| Crystal | Space group | System | Theory | Remark | net spin moment [μB per atom] |
|---|---|---|---|---|---|
| K2TaRuO6 | Fm-3m, no. 225 | - | r2SCAN | not the ground state; doubtful: the cells may be in different spin or electronic states, so their differences needn't come from the stated change | 0.3 |
| LiFeHf2O6 | R3, no. 146 | - | r2SCAN | - | 0.5 |
| BaIrPdO6 | P312, no. 149 | -2.4% (0001) biaxial strain, out-of-plane dimension fixed | MS1 | - | 0.3 |
| Rb4IrO4 | C2/m, no. 12 | - | SCAN+rVV10 | - | 0.3 |